Simulation summary

1. Cs4BaSr3Sb3AsO12 in R3: r2SCAN magnetic moment 0.00 μB/atom
2. SrMg2P2 in P-3m1: r2SCAN magnetic moment 0.00 μB/atom
3. Na3 O15 Si6 Y1 in No. 12: r2SCAN magnetic moment 0.00 μB/atom
4. Ca1 Cu1 Li1 Sn2 Te4 in No. 160: HSE06 magnetic moment 0.00 μB/atom